HSE06 on r²SCAN geometries gives an In atom (bonded to 5 O; 3.39 Å from the defect) at interstitial H (charge -1; as H on metal; nearest metals Ga at 1.8 Å, In at 1.9 Å, Zn at 3.0 Å, In at 3.4 Å and In at 3.4 Å) in amorphous indium gallium zinc oxide with an atomic ratio of In:Ga:Zn = 3:1:1 (remark: such values missed their lab check, which had only other elements; a learned potential made the glass; usually not the lowest form at this charge) a QCC C_Q for In-115 of 234 MHz.

GGA-PBEsol predicts that a single Rh atom adsorbed at a close-packed step of Nb(110) (remark: the same calculation in r2SCAN+rVV10 missed its lab check on metal adatoms) has an adsorption energy at the step foot, relative to the free atom (negative = bound) of -7.490 eV.

r²SCAN+rVV10 predicts that a Cl atom (in Cl2P; bonded to P, and to Ti of the surface; one of 2 alike) of reacted PCl3 (split into Cl2P (on Ti) and Cl (on Ti)) on bare TiN(100) (coverage 0.86 per nm²) (remark: other products may be lower) has a d_Cl-P of 2.19 Å, an interatomic distance of the Cl-Ti bond (adsorbate to substrate) of 2.66 Å and a height above the topmost non-hydrogen atom of the adsorbate-free surface of 2.5 Å.

r²SCAN on r²SCAN+rVV10 geometries gives a β-Ga₂O₃(010) slab in vacuum (7 cation layers, bulk space group C2/m) (Miller indices referred to a 12.2 × 3.0 × 5.8 Å cell, clean surface) (remark: not checked against measurements) an E_surf (mean of both faces) of 1.54 J/m², an energy relative to the bulk β (C2/m) phase of 473.5 meV per cation and an unsigned vacuum potential jump ΔV_vac between opposite faces of 0.00 eV.

RPBE on rescaled rev-vdW-DF2 geometries predicts that F in-diffusion at θ-CuAl₂(001) (Al termination) (F coverage 5.5 nm⁻² (4 per cell), least strongly bound atom, lowest-energy adsorption site → lowest-energy subsurface site (depth ≤ 2.15 Å), others stay on the surface) (remark: not checked against measurements; the saddle leads to a state with another adatom moved) has an overall ΔE‡ (no ZPE correction) of 1.95 eV.

harmonic transition-state theory on optB88-vdW//rev-vdW-DF2 gives CH₂OH* → HCHO* + H* on Rh(100) (remark: the same calculation in rev-vdW-DF2 missed its lab check on barriers) a log10 of the forward rate constant in s⁻¹ at 200 °C of 8.3, a log10 of the forward rate constant in s⁻¹ at 300 °C of 9.1, a log10 of the forward rate constant in s⁻¹ at 400 °C of 9.7 and a log10(k_rev/s⁻¹) at 300 °C, per site at unit coverages of 4.3.

r²SCAN+rVV10 gives the band of the O-H stretch of hydrogen-bonded OH bonded to Hf and Si (one mode per cell) at the reacting site before the step O-H* + O-HfBr3* → (O)2HfBr2* + HBr (earlier: HfBr4 binds at O-H and loses Br as HBr) on a-SiO₂ (4.1 OH/nm²) (simulation cell of 1.5 nm²) (remark: one small patch, and a learned potential made the glass) an average length of the stretching bonds of 0.980 Å, a longitudinal Cartesian force constant between the bonded atoms of 40.9 eV/Å² and a H···O hydrogen-bond length of 2.01 Å.

HSE predicts that the complex formed by an In-for-Hf substitution and an In-for-Hf substitution (In_Hf–In_Hf) in monoclinic hafnia (charge -1, spin 1/2, about C1 symmetry, nucleus: Hf with 7 O at 2.04 to 2.27 Å, 4.78 Å from the atom with the most spin) (remark: this charge is never the stable one; the isotropic part lacks core polarization) has a smallest-magnitude principal value of the ¹⁷⁷Hf hyperfine tensor of 0.87 MHz, a hafnium-177 hyperfine interaction tensor eigenvalue with the middle absolute value of 0.89 MHz and a ¹⁷⁷Hf HFC principal value Aii (greatest in magnitude) of 2.73 MHz.

r²SCAN predicts that an In atom (bonded to 5 O; to 4 O without the defect; 3.39 Å from the defect) at interstitial H (charge -1; as a hydroxyl; nearest metals In at 2.6 Å, In at 2.6 Å, In at 2.7 Å, Ga at 3.1 Å and In at 3.1 Å) in amorphous indium gallium zinc oxide with an atomic ratio of In:Ga:Zn = 4:1:1 (remark: such values missed their lab check, which had only other elements; a learned potential made the glass; metals trap two of the electrons, and in HSE06 such forms are almost never as stable as charge +1; includes a lasting rearrangement of the glass) has a QCC C_Q for In-115 of 211 MHz and a quadrupole asymmetry parameter η of 0.28.

rev-vdW-DF2 gives a SnSe₂-supported ZrSSe layer (S-Zr-Se upward) in AbC CaB registry (stacking listed bottom to top, anions in uppercase, layers strained to a common in-plane lattice constant) (remark: not checked against measurements) a change in electrostatic potential from the bottom vacuum to the top vacuum of -191.2 mV.

HSE predicts that the complex formed by a Si-for-Al substitution and a Si-for-Al substitution (Si_Al–Si_Al) in corundum (aluminum oxide) (charge -1, spin 1/2, about C3 symmetry, nucleus: Si with 3 O at 1.63 Å and 1 Si at 2.15 Å, part of the defect, 2.15 Å from the atom with the most spin) (remark: this charge is never the stable one; the isotropic part lacks core polarization) has a ²⁹Si principal hyperfine coupling constant (smallest in magnitude) of -6.29 MHz, a ²⁹Si A-tensor principal component of second-largest magnitude of -6.29 MHz and a ²⁹Si A-tensor eigenvalue of greatest magnitude of -9.81 MHz.

optB86b-vdW on r²SCAN geometries predicts that Na diffusion by exchange with a vacancy in iridium oxide (P4₂/mnm) (Ir-site substitutional–vacancy pair, vacancy also on the Ir site) (remark: not checked against measurements; a structure wasn't relaxed in its final electronic state; a saddle isn't fully relaxed; activation energies built on it missed their lab check) has a migration energy along [11̄0] of 3.85 eV, an upper-bound migration barrier for diffusion in the (11̄0) plane of 4.17 eV, an Em (3D), upper bound of 4.64 eV and a highest saddle-point energy for solute jumps, relative to the most stable solute–vacancy pair of 1.49 eV.